Calculated properties

| Crystal | Space group | Method | Mean electron mass [electron masses] |
|---|---|---|---|
| GeZr₂O₆ | C222, orthorhombic | DFT-PBEsol | 0.68 |